First-principles data

Compound  Space group  Functional  Remark  Mixing enthalpy with respect to I4/mmm Ag8Sn and I4/mmm Au8Sn [meV atom⁻¹]
Ag3Au5Sn  No. 44  optB88-vdW  doubtful: it includes the strain energy of another functional's geometry  -51.09